Calculated properties

With PBEsol, we obtain for tetragonal Sc<sub>5</sub>Ir<sub>4</sub>Pd (space group P4/mmm) (remark: without LO-TO splitting) a highest phonon wavenumber at q = 0 (without LO–TO splitting) of 347 cm^-1.
With MACE-MPA-0 (machine-learned potential), we obtain for hexagonal ScPtNiGa (space group P6<sub>3</sub>mc) (remark: without LO-TO splitting) a highest phonon wavenumber at q = 0 (without LO–TO splitting) of 219 cm^-1.
Calculations on Ni6Zn2C (space group Fm-3m) with PBEsol (remark: without LO-TO splitting) yield a highest phonon wavenumber at q = 0 (without LO–TO splitting) of 701 cm^-1.
With PET-OMat-S+D3(BJ) (machine-learned potential), we obtain for monoclinic Bi<sub>2</sub>Sb<sub>4</sub>SeTe<sub>8</sub> (space group Cm) (remark: without LO-TO splitting) a highest phonon wavenumber at q = 0 (without LO–TO splitting) of 161 cm^-1.
With PET-OMat-S (machine-learned potential), we obtain for monoclinic FePd<sub>6</sub>Zn<sub>5</sub> (space group C2/m) (remark: without LO-TO splitting) a highest phonon wavenumber at q = 0 (without LO–TO splitting) of 215 cm^-1.
Calculations on orthorhombic Cu<sub>2</sub>HgGeS<sub>2</sub>Te<sub>2</sub> (space group Fmm2) with r2SCAN (remark: without LO-TO splitting) yield a highest phonon wavenumber at q = 0 (without LO–TO splitting) of 315 cm^-1.
Calculations on trigonal Ru<sub>5</sub>Ni<sub>3</sub> (space group P3m1) with PBEsol (remark: without LO-TO splitting) yield a highest phonon wavenumber at q = 0 (without LO–TO splitting) of 289 cm^-1.
With PET-OMat-S (machine-learned potential), we obtain for hexagonal Mg<sub>3</sub>Ir<sub>2</sub>PtIn<sub>3</sub> (space group P-62m) (remark: without LO-TO splitting) a highest phonon wavenumber at q = 0 (without LO–TO splitting) of 297 cm^-1.
With PBEsol, we obtain for Ta2Cr (space group I4/mmm) (remark: without LO-TO splitting) a highest phonon wavenumber at q = 0 (without LO–TO splitting) of 234 cm^-1.
Calculations on hexagonal La<sub>3</sub>Au<sub>2</sub>Ag<sub>3</sub> (space group P-62m) with PBEsol (remark: without LO-TO splitting) yield a highest phonon wavenumber at q = 0 (without LO–TO splitting) of 132 cm^-1.
With PBEsol, we obtain for orthorhombic AgNi<sub>2</sub>GaF<sub>8</sub> (space group Cmmm) (remark: without LO-TO splitting) a highest phonon wavenumber at q = 0 (without LO–TO splitting) of 524 cm^-1.
Calculations on rhombohedral Zr<sub>2</sub>TaSe<sub>6</sub> (space group R-3) with rVV10 (remark: without LO-TO splitting) yield a highest phonon wavenumber at q = 0 (without LO–TO splitting) of 247 cm^-1.
Calculations on hexagonal La<sub>3</sub>AgAl<sub>3</sub>Ge<sub>2</sub> (space group P-62m) with PBEsol (remark: without LO-TO splitting) yield a highest phonon wavenumber at q = 0 (without LO–TO splitting) of 258 cm^-1.
With PBEsol, we obtain for Ir3Co2 (space group R-3m) (remark: without LO-TO splitting) a highest phonon wavenumber at q = 0 (without LO–TO splitting) of 281 cm^-1.
Calculations on monoclinic La<sub>2</sub>CoAg (space group P2<sub>1</sub>/m) with PBEsol (remark: without LO-TO splitting) yield a highest phonon wavenumber at q = 0 (without LO–TO splitting) of 145 cm^-1.
With PET-OMat-S (machine-learned potential), we obtain for Ni2CuAl4 (space group Amm2) (remark: without LO-TO splitting) a highest phonon wavenumber at q = 0 (without LO–TO splitting) of 335 cm^-1.
Calculations on tetragonal Ni<sub>8</sub>Al (space group I4/mmm) with EAM (force field) (remark: without LO-TO splitting) yield a highest phonon wavenumber at q = 0 (without LO–TO splitting) of 344 cm^-1.
With PBEsol, we obtain for MgPtCuIn (space group F-43m) (remark: without LO-TO splitting) a highest phonon wavenumber at q = 0 (without LO–TO splitting) of 258 cm^-1.
Calculations on tetragonal AgCu<sub>2</sub>Zn<sub>3</sub> (space group P4/mmm) with WC (remark: without LO-TO splitting) yield a highest phonon wavenumber at q = 0 (without LO–TO splitting) of 245 cm^-1.
Calculations on tetragonal Zr<sub>2</sub>RuPd (space group P4/mmm) with PET-OMat-S (machine-learned potential) (remark: without LO-TO splitting) yield a highest phonon wavenumber at q = 0 (without LO–TO splitting) of 216 cm^-1.
Calculations on monoclinic VPd<sub>2</sub>NiGe<sub>2</sub> (space group P2<sub>1</sub>/m) with PBEsol (remark: without LO-TO splitting) yield a highest phonon wavenumber at q = 0 (without LO–TO splitting) of 310 cm^-1.
With PET-MAD-S 1.6 (machine-learned potential), we obtain for Ca2Ir2Al3 (space group C2/m) (remark: without LO-TO splitting) a highest phonon wavenumber at q = 0 (without LO–TO splitting) of 368 cm^-1.
With PBEsol, we obtain for tetragonal VW<sub>2</sub>Si<sub>6</sub> (space group I4/mmm) (remark: without LO-TO splitting) a highest phonon wavenumber at q = 0 (without LO–TO splitting) of 437 cm^-1.
With PET-OMat-S (machine-learned potential), we obtain for trigonal Pd<sub>4</sub>Cu<sub>3</sub>Al<sub>2</sub> (space group P-3m1) (remark: without LO-TO splitting) a highest phonon wavenumber at q = 0 (without LO–TO splitting) of 278 cm^-1.